clean (101) face of TiO2 in the anatase structure, surface Ti atom (bonded to 5 O, and to Cl of the adsorbate; 0.8 Å below the adsorbate-free surface's top heavy atom) beside intact adsorbed SiMe3Cl, adsorbate coverage of 0.86 per nm² | r2SCAN on r2SCAN+rVV10 geometries (remark: at best metastable, as a reacted form is lower) | Bader atomic charge q(Ti) in the electronic ground state 2.27 e | atoms-in-molecules (AIM) charge on Ti with the core vacancy present and its charge counted 2.07 e
Ti atom dissolved interstitially in amorphous SiO2, q = +3, average of the lowest-energy sites of the cells | DFT-r2SCAN (remark: a learned potential made the glass) | Ti Bader charge 2.03 e | total spin magnetic moment 1 Bohr magnetons
clean TiN(100), surface Ti atom (bonded to 5 N, and to B of the adsorbate; 0.1 Å below the adsorbate-free surface's top heavy atom) beside the adsorbed product of the step BCl3 → BCl2* + Cl*, adsorbate coverage of 0.86 per nm² | r2SCAN on r2SCAN+rVV10 geometries (remark: the product may have lower forms) | Bader atomic charge q(Ti) in the electronic ground state 1.74 e | atoms-in-molecules (AIM) charge on Ti with the core vacancy present and its charge counted 1.38 e
Ti(0001) (clean surface), surface Ti atom (bonded to 9 Ti, and to Co of the adsorbate; level with the adsorbate-free surface's top heavy atom) beside the adsorbed product of the step CoCp(CO)2 → Co(C5H5)(CO)* + CO*, adsorbate coverage of 0.84 per nm² | r2SCAN on r2SCAN+rVV10 geometries (remark: the product may have lower forms) | Bader atomic charge q(Ti) in the electronic ground state 0.32 e | atoms-in-molecules (AIM) charge on Ti with the core vacancy present and its charge counted -0.33 e
cubic NiSi2 (nickel disilicide) in Fm-3m, #225, Ti_Ni defect | DFT-r2SCAN | net Bader charge of titanium 1.14 e | local magnetic moment on Ti 0 Bohr magnetons | minimum Ti-Si distance 2.47 Å
hydroxylated bixbyite Y2O3(111) substrate with 3.1 × 10¹⁴ bridging OH groups/cm², Ti atom (in Cl3Ti; bonded to 3 Cl, and to 2 O of the surface) of the adsorbed product of the step O-H* + TiCl4 → O-TiCl3* + HCl, adsorbate coverage of 0.52 per nm² | r2SCAN on r2SCAN+rVV10 geometries (remark: the product may have lower forms) | Bader atomic charge q(Ti) in the electronic ground state 2.07 e
orthorhombic IrSi (iridium monosilicide) in Pnma, #62, added Ti atom, in an Ir site, the original Ir pushed off it | DFT-r2SCAN | net Bader charge of titanium 1.61 e | local magnetic moment on Ti 0 Bohr magnetons | relaxation volume 23.2 Å^3 | minimum Ti-Ir distance 2.55 Å | minimum Ti-Si distance 2.62 Å
an extra Ti atom in hydrogenated amorphous silicon carbonitride (SiCN:H) with 39% H, charge 0, mean over cells | DFT-r2SCAN (remark: the glass is a bond-switching model) | Bader charge of titanium (Ti) at the saddle point of the diffusion hop 1.39 e | total magnetic moment at the transition state of migration 0.5 Bohr magnetons | NN distance of Ti (migration transition state, TS) 1.81 Å | distortion energy of the amorphous matrix at the saddle point for migration 5.40 eV